DFT results

[a calculation of effective masses (r²SCAN on HSE06+D3's structure, without spin-orbit coupling)] tetragonal MgSrS₄ (space group I422, no. 97): r²SCAN mean hole effective mass mh* = 0.53 m0, electron density-of-states effective mass = 1.94 m0, minimum directional electron effective mass = 0.42 m0, maximum directional electron effective mass = 1.23 m0, vertical energy gap from the conduction band edge to the next band up = 1.30 eV, hole density-of-states effective mass = 0.69 m0
[r2SCAN] trigonal TiBeBaO₄ (space group P3, no. 143): E_f = -3.17 eV atom⁻¹
[time-dependent LDA] orthorhombic magnesium dichloride (MgCl₂) (space group Pnma, no. 62): main peak position of the TDDFT energy-loss function = 19.7 eV
[r²SCAN+rVV10] rhombohedral InSbSi₂Te₆ (space group R3, no. 146): conduction-band effective mass = 0.34 m0
[r²SCAN+rVV10] tetragonal CdAu₂La₂ (space group P4/mbm, no. 127): current spin polarization P (majority minus minority) = 0.0 %, r.m.s. velocity on the Fermi surface = 4.40 10⁵ m/s, minimum plasma frequency over all directions = 3.79 eV, resistivity–mean free path product = 15.3 10⁻¹⁶ Ω m², (ρλ)_min (best transport axis) = 14.0 10⁻¹⁶ Ω m², ρ0λ along the worst transport axis = 16.0 10⁻¹⁶ Ω m²
[r²SCAN, of the electrons alone] orthorhombic WLiNaO₄ (space group Cmcm, no. 63): index of refraction = 1.660, n_max − n_min = 0.007
[r2SCAN] hexagonal MoZrP (space group P6̄2m, no. 189), spin-paired calculation: E_f = -1.07 eV atom⁻¹
[r²SCAN+rVV10] orthorhombic Tl₂IBr (space group Pmma, no. 51): E_f = -0.82 eV atom⁻¹
[r²SCAN+rVV10] trigonal Sn₅C₆Te₃ (space group P3m1, no. 156): atomic volume = 23.7 A^3/atom
[PBE] hexagonal HfKS₂ (space group P6₃/mmc, no. 194): density ρ = 5.30 g cm⁻³, decomposition energy (negative if stable) = 58 meV/atom, cohesive energy = 4.79 eV atom⁻¹, electronic density of states at the Fermi level N(EF) = 0.54 per eV per atom
[r²SCAN with spin-orbit coupling] rhombohedral Ag₃Na₂CsP₂ (space group R3̄m, no. 166): valence-band-edge spin splitting calculated with r²SCAN = 0.000 meV, valence-band-edge Rashba constant calculated with r²SCAN = 0.00 eV Å, r²SCAN spin-splitting energy ΔE at the CBM = 0.000 meV, r2SCAN Rashba coefficient αR at the CBM = 0.00 eV Å, valley splitting Δv of the valence band edge at the r²SCAN level = 0.000 meV
[r2SCAN] ilmenite NaBiO3 (space group R-3): density ρ = 6.49 g cm⁻³, decomposition energy (negative if stable) = -20 meV/atom, cohesive energy = 3.65 eV atom⁻¹; vs lab value: density = 6.5 g/cm³ (given as relative density)